Simulation summary

Formula  Symmetry  System  Theory  Remark  Result  experiment
SnVSe4  P-3m1, no. 164  +2.25% biaxial strain in the (0001) plane  PBE+D3(BJ)  -  magnetic moment 0.19 μB/atom  -
Pt2SnLa  P4/mmm, no. 123  -  PET-MAD-S 1.6 (machine-learned potential)  -  elastic constant C44 5.32 GPa; Poisson's ratio (Hill average) 0.442; longitudinal speed of sound in a polycrystal 3.074 km/s; transverse speed of sound in a polycrystal 0.992 km/s; elastic Debye temperature 121.0 K  -
Cd2SrAs2  P-3m1, no. 164  -  PBEsol  -  volume 25.1 Å³/atom  -
Ti2PbBaO6  Cm, no. 8  -  r2SCAN  -  mean distance from the Pb site to its 12 nearest neighbours 2.834 Å  -
GaInN2  P3m1, no. 156  -  RPBE  doubtful: it includes the strain energy of another functional's geometry  formation energy 0.03 eV/atom  -
MoC  P3m1, no. 156  -  PET-OMat-S (machine-learned potential)  -  volume 11.9 Å³/atom  -
NiPtCo2  Pmmm, no. 47  -  PBE  -  lowest optical phonon at the zone centre (negative if imaginary) 112.8 cm⁻¹  -
ZnPtIn  Imma, no. 74  -  PET-OMat-S (machine-learned potential)  -  formation energy -0.34 eV/atom  -
cubic ZrBaO3  -  +2% biaxial strain in the (110) plane, other dimensions held  PBEsol  -  mean electronic relative permittivity 4.951; long-wavelength refractive index (mean over directions) 2.225  unstrained ZrBaO3 (Pm-3m): electronic permittivity = 4
Hf2TiVN4  Cmmm  +2% biaxial strain in the (001) plane  LDA  -  density of states within about 0.2 eV of the Fermi level 0.452 states/eV per atom; spin polarisation near the Fermi level -6.55 %; largest spin moment on one atom 0.950 μB  -
Sn  Ia-3  -  TPSS  -  density of states within about 0.2 eV of the Fermi level 0.302 states/eV per atom  -
Sn2GeSi2  Imm2  +2.4% uniaxial strain along [100]  r2SCAN  -  density of states within about 0.2 eV of the Fermi level 0.036 states/eV per atom; energy relative to the unstrained cell 4.805 meV/atom; uniaxial stress, positive in tension 2.419 GPa  -
AgK2AsI6  Fm-3m, no. 225  at 2 GPa  r2SCAN  -  computed band gap 0.27 eV  -
SnPbGe2  P-4m2  +1.5% uniaxial strain along [100]  PBE  -  density of states within about 0.2 eV of the Fermi level 0.135 states/eV per atom; energy relative to the unstrained cell 1.156 meV/atom; uniaxial stress, positive in tension 0.869 GPa  -
PtCu2  P-3m1  on the lattice of AuCu2  PBE  -  computed band gap 0.00 eV  -
MnGa  Pm-3m, no. 221  -  SCAN  not the ground state  magnetic moment 0.00 μB/atom  -
Nb2Ta2CN3  Cm, no. 8  +3% uniaxial strain along [100], other dimensions held  PET-MAD-S 1.6 (machine-learned potential)  -  energy relative to the unstrained cell 11.87 meV/atom; uniaxial stress, positive in tension 11.10 GPa  -
Ca2H3PO6  P-62m, no. 189  -  PBEsol  doubtful: two programs disagree under PBEsol  lowest optical phonon at the zone centre (negative if imaginary) 71.69 cm⁻¹; birefringence (extraordinary less ordinary index) 0.037  -
rock-salt MgSe  -  -  PET-MAD-S 1.6 (machine-learned potential)  -  volume 20.5 Å³/atom  -
NiCoPt2  Cmmm  +2% biaxial strain in the (010) plane  MACE-MPA-0 (machine-learned potential)  -  volume 13.7 Å³/atom  -
Hg2STe  P4/nmm, no. 129  at 3 GPa  AM05  -  volume 23.2 Å³/atom  -
MgMnGe  P4/nmm  -0.75% uniaxial strain along [001]  PBE  -  magnetic moment 0.69 μB/atom  -
Ge  -  -  PBE  doubtful  density of states within about 0.2 eV of the Fermi level 0.014 states/eV per atom  -
cubic perovskite TiSrO3  -  at 5 GPa  HSE06  -  computed band gap 3.42 eV  TiSrO3 (Pm-3m) at ambient pressure: band gap = 3.2 eV (298 K)
SnAg3P7  P2_1/m, no. 11  -  r2SCAN  -  computed band gap 0.72 eV  -
GeSi4C4Sn  P3m1, no. 156  at 4 GPa  rev-vdW-DF2  -  change in volume -4.069 %  -
AlIr3  Pm-3m, no. 221  -  PBEsol  -  lowest optical phonon at the zone centre (negative if imaginary) 100.1 cm⁻¹  -
Cr2LiNaF8  Immm, no. 71  +2.4% biaxial strain in the (100) plane  HSE06  -  largest spin moment on one atom 2.405 μB  -
GeSi5N8  Pm, no. 6  +2.4% biaxial strain in the (010) plane  PBEsol  -  computed smallest direct gap 3.544 eV  -
In6P5As  P3m1, no. 156  -  LDA  -  computed smallest direct gap 0.166 eV  -
AlGa2P3  Cmc2_1, no. 36  +1.6% biaxial strain in the (100) plane  GFN1-xTB (tight binding)  -  energy relative to the unstrained cell 4.925 meV/atom; mean in-plane stress, positive in tension 2.206 GPa  -
GaInSe2  I222, no. 23  +3.6% biaxial strain in the (001) plane  PBEsol  -  energy relative to the unstrained cell 12.51 meV/atom; mean in-plane stress, positive in tension 2.260 GPa  -